According to RPBE ΔSCF on r2SCAN+rVV10 geometries, a surface Ru atom (bonded to H and 12 Ru; 2.1 Å below the adsorbate-free surface's top heavy atom; one of 3 alike) beside intact adsorbed AlH3(NMe3) on Ru(0001) surface with a monolayer of hydrogen adsorbed at fcc hollow sites (at a coverage of 0.99/nm²) (remark: its lab check passed, but had no case like this) has a core-level Ru 3d5/2 binding energy (from the Fermi level, calibrated to one measured line) of 280.02 eV and a core-level Ru 3d5/2 binding-energy shift (relative to the substrate's own line) of 0.02 eV.